formula, space group, system, method, remark, result
Zr₂Ga, I4/mcm, -, HSE06, without LO-TO splitting, highest Γ-point phonon frequency 230 cm^-1
Hf₂SSe₂Te, P3m1, -, HSE06+D3(BJ), -, compression modulus 40 GPa
Mg₂SCl₂, R-3m, -, rev-vdW-DF2, doubtful, directionally averaged hole effective mass (harmonic mean) 0.685 m0
ordered Si₀.₅Sn₀.₂₅Ge₀.₂₅, Cc, +2% uniaxial strain along [001], r2SCAN, -, lowest zone-centre optic mode frequency (negative when imaginary) 80.50 cm^-1
ordered Sc₀.₈₇₅Al₀.₁₂₅N, Cmmm, -, PBEsol, without LO-TO splitting, highest Γ-point phonon frequency 661 cm^-1
In2Si2O7, C2/m, +2% uniaxial strain along [001], PET-MAD-S 1.6 (machine-learned potential), -, energy difference ΔE with respect to the unstrained lattice 2.183 meV atom⁻¹; uniaxial stress σ (positive in tension) 2.965 GPa
ZrNb₂Mo, P4/mmm, -, PET-OMat-S (machine-learned potential), -, lowest zone-centre optic mode frequency (negative when imaginary) 105.4 cm^-1
Rh3Zn2Sb, P-3m1, -, HSE06, -, lowest zone-centre optic mode frequency (negative when imaginary) 114.4 cm^-1